First-principles data

SrZrGe2O7 (space group C2), Ga_Ge, 1/6 substitution by r2SCAN meta-GGA => net magnetic moment of the simulation cell (spin only) 1 Bohr magnetons, largest atomic spin magnetic moment 0.704 Bohr magnetons
WMo2Cr (space group P4/mmm) by HSE06 hybrid DFT (remark: doubtful: it includes the strain energy of another functional's geometry) => ΔHf 0.31 eV/atom
HfNb2P (space group Cmcm), Zr substituting for Hf, 1 in 6 by r²SCAN+SOC => substitution energy -0.11 eV
MgSe2 (space group Pnnm), Mg_i^{×}, 24-atom host supercell by DSH => theoretical maximum gap around the Fermi energy 2.322 eV, theoretical energy separation between the highest filled and lowest empty states 2.322 eV
HfPdZn2 (space group F-43m), (110) surface, 8.9 Å film by r²SCAN+rVV10 => WF 4.44 eV
Sc2Mn3Ge (space group P63/mmc) by HSE06 hybrid DFT => theoretical band gap 0.00 eV
ZnBi2MnO6 (space group R3), Cd substituting for Zn, 1 in 4 by DFT (PBEsol) => net magnetic moment of the simulation cell (spin only) 12 Bohr magnetons, largest atomic spin magnetic moment 2.469 Bohr magnetons
alpha-MoB2 (space group P6/mmm), neutral B vacancy, 24-atom cell, Mo-rich by PET-OMAD-S (machine-learned potential) => formation energy -0.91 eV
PbCd5S3Se3 (space group Cm), Se_i^{×}, 36 atoms per supercell, pure elements as reference by r²SCAN+rVV10 => formation energy 0.74 eV
CsYbI3(0 0 1) slab (space group Pnma), 8.3 Å slab by HSE06 hybrid DFT (remark: 4f levels left out) => ionization energy 6.93 eV
IrCu3 (space group P63/mmc), C_i^{×}, 24-atom simulation cell, Cu-rich chemical potentials by r2SCAN meta-GGA => formation energy 0.63 eV
La3Y2, (10-11) film, ~9 Å thick ({733} of the parent cubic lattice) by HISS => density of states within about 0.2 eV of the Fermi energy 1.204 states/eV per atom
U4ReOsAl6 (space group P-3m1) by DFT (PBEsol) => ρ_calc 11.70 g/cm³, ⟨dNN⟩ 2.763 Å, lattice constant a 5.216 Å, unit-cell edge length c 8.982 Å, average distance from Os to its 6 nearest neighbors 2.691 Å, average distance from Re to its 6 nearest neighbors 2.710 Å
PtTe5 (space group P2/m) by DFT (PBEsol) => volume 28.2 Å³/atom
ScPt2Ga7 (space group I4/mmm), neutral Sc-on-Ga antisite (10-fold site), 30-atom cell, from the pure elements by r2SCAN meta-GGA => formation energy -1.28 eV
CaCuO2 (space group Cmmm), Vac_Ca^{×}, 32 atoms per supercell, pure elements as reference by DFT (PBEsol) => formation energy 7.42 eV